With optB88-vdW//r2SCAN+rVV10, we obtain for HfCl4 adsorbed on a full inhibitor layer of 1-hexyne (bound by BuCCH → C6H9* + ½ H2; 6.3 per nm²), less one molecule per cell, on clean Ru(0001) surface (1.57 nm² surface unit cell) (remark: not checked against measurements) a molecular adsorption energy (negative if bound) of -0.49 eV. Calculations on a Ga atom (neighbours O at 1.82, 1.82, 1.84 and 1.92 Å; nearest metal In at 3.01 Å; 5.07 Å from the defect) at an O vacancy holding one H (charge 0; as H on metal; the missing O was bonded to 2 In and 2 Zn; nearest metals Zn at 1.9 Å, In at 2.0 Å, In at 2.5 Å, Zn at 2.8 Å and In at 3.5 Å) in amorphous InGaZnO4 cooled from the melt at 270 K/ps with LAK on r2SCAN geometries (remark: a learned potential made the glass; this form is never the stable one in HSE06) yield an atomic s spin population ρs in the PAW sphere of 0.001 electrons, a p component of the local spin magnetization in the PAW sphere of 0.002 electrons and a d contribution to the atomic spin moment inside the PAW sphere of 0.001 electrons. With rev-vdW-DF2, we obtain for the dissociation of adsorbed CH2CHCHC into adsorbed CHCHCHC and H on the Al/Rh-terminated RhAl(110) surface (remark: not checked against measurements) a surface reaction energy ΔE, each adsorbate in its own cell of 0.03 eV. With scalar-relativistic r2SCAN, we obtain for a neutral Kr atom interacting with a neutral Ru atom in vacuum (lowest state found, head-on (180° c.m. scattering), c.m. energies) (remark: not checked against measurements) a minimum approach distance at an energy of 1000 eV of 0.647 Å and a minimum approach distance at an energy of 3000 eV of 0.4639 Å. With HSE06 ΔSCF on r2SCAN+rVV10 geometries, we obtain for a Ga atom (bonded to 3 C, and to O of the surface) of intact adsorbed GaEt3 on HfO2(-111) (monoclinic, hydroxylated, 2.3 terminal OH nm⁻² + 2.3 bridging OH nm⁻²) (at a coverage of 0.76/nm²) (remark: its lab check passed, but had no case like this; its calibration, in a metal, may not carry over) a Ga 2p3/2 BE (vs. E_vac of the adsorbate-free surface, one-point calibration to experiment) of 1120.97 eV. With ωB97M-V//ωB97X-D3(BJ), we obtain for electron-impact cracking of CrO2Br2 gas to CrOBr2⁺ + O + 2e⁻ (remark: not checked against measurements; unsure, as CCSD(T) disagrees; the double hybrid and the other functionals disagree; spin-contaminated) a minimum energy thermochemically required for the reaction at 0 K of 13.77 eV. With DFT-HSE06, we obtain for a Si atom (bonded to 1 F at 1.57 Å and 3 O at 1.60 Å; bonded to the added F; 3.7 Å into the amorphous SiO2 from the interface) at an O dangling bond (backed by one Si) with F in place of the O (charge 0; 3.9 Å into the amorphous SiO2 from the interface) in a stack of SiO2/Si(001) interface (remark: one small model of the interface) a net charge on Si from ground-state IAO population analysis of 1.92 e. Calculations on the reaction O-H* + MoO2Cl2 → O-MoO2Cl* + HCl at a full inhibitor layer of iodoethane (bound by EtI + H* → C2H5* + HI; 4.5 per nm²) on a-Al2O3 slab with 7.2 surface OH per nm² (10 Pa gas pressure, 1.11 nm² cell) with transition-state theory on r2SCAN+rVV10 (remark: not checked against measurements; a higher saddle may lie on the way; an unconfirmed saddle; one patch of a glass that a learned potential made; the slab has a lower form; with estimated vibrations) yield an Arrhenius activation energy of the reaction from the adsorbed state at 400 °C of 0.47 eV, a log10 of the prefactor of the reaction from the adsorbed state in s⁻¹ at 400 °C of 13.2, a base-10 logarithm of the unimolecular rate constant from the adsorbed state in s⁻¹ at 400 °C of 9.7, a log10 of the reverse rate constant in s⁻¹ at 400 °C of 12.7 and a log10 of the fraction of impinging molecules that react at 400 °C of -1.0. With HSE06 ΔSCF on r2SCAN+rVV10 geometries, we obtain for an N atom (in C12H33N4Ti; bonded to H, 2 C and Ti) of reacted Ti(NEtMe)4 (turned into C12H33N4Ti (with H from the slab, on O)) on (101)-oriented α-cristobalite SiO2 with a single-silanol surface concentration of 4.9 × 10¹⁴ cm⁻² (at a coverage of 0.61/nm²) (remark: its lab check passed, but had no case like this; other products may be lower) a N 1s BE (vs. E_vac of the adsorbate-free surface, one-point calibration to experiment) of 405.25 eV. Calculations on a Zn atom (bonded to 4 O; 3.27 Å from the defect) at interstitial H (charge -1; as H on metal; nearest metals Zn at 1.6 Å, Zn at 1.9 Å, Ga at 2.2 Å, Ga at 3.0 Å and Ga at 3.1 Å) in amorphous Ga-Zn oxide (Ga:Zn = 1:1) with DFT-r2SCAN (remark: not checked against measurements; a learned potential made the glass; usually not the lowest form at this charge; without the cell's charged background, about 0.2 eV higher per unit of positive charge; with the core hole its sign may differ) yield an initial-state Zn 1s core-level binding energy shift relative to the Zn average in the defect-free film of -0.33 eV and a change in the atom's initial-state Zn 1s binding energy on introducing the defect of -0.04 eV. With DFT-r2SCAN, we obtain for Mo at an interstitial site in cubic Y2O3 a QTAIM charge of the Mo atom with the defect in the +6 charge state of 2.76 e, a QTAIM charge of the Mo atom with the defect in the +5 charge state of 2.46 e, a QTAIM charge of the Mo atom with the defect in the +4 charge state of 2.12 e, a QTAIM charge of the Mo atom with the defect in the +3 charge state of 1.72 e, a QTAIM charge of the Mo atom with the defect in the +2 charge state of 1.31 e and a QTAIM charge of the Mo atom with the defect in the +1 charge state of 0.91 e. With PBE0-D3(BJ)//ωB97X-D3(BJ), we obtain for the gas-phase dissociative electron attachment e⁻ + SiCpCl → SiCl⁻ + Cp (remark: not checked against measurements) a minimum energy thermochemically required for the reaction at 0 K of 1.89 eV.